We ran optB86b-vdW on HfGaAl (Imma) and found that its formation energy is -0.43 eV per atom.

When Sr3WO6 (C2/m) is calculated with HSE06, the theoretical band gap is 4.43 eV.